{"compound": "orthorhombic Ga4Cu2AuAg3", "space_group": "Amm2", "method": "DFT-HSE06", "computed band gap [eV]": 0.0}
{"compound": "rhombohedral FeCr3", "space_group": "R-3m", "system": "(0001) surface plane, 4.0 Å film", "method": "PBEsol+DMFT", "largest lasting moment of a d shell in the paramagnet [μB]": 2.319, "largest instantaneous moment of a d shell [μB]": 2.618}
{"compound": "rhombohedral GaY2Te", "space_group": "R-3m", "method": "PET-OMAD-S (machine-learned potential)", "bulk modulus [GPa]": 62}
{"compound": "hexagonal Ta2CSi", "space_group": "P63/mmc", "system": "neutral Ta-site vacancy, 32-atom cell", "method": "DFT-r2SCAN", "mean outward shift of the defect site's first shell of neighbours [Å]": 0.032, "largest shift of a host atom [Å]": 0.157}